According to r2SCAN, Si: the Si(001) surface with 1 Br, 1 Cl and 2 H added, structure d29f7f has an energy difference ΔE with respect to the starting configuration of -1.72 eV.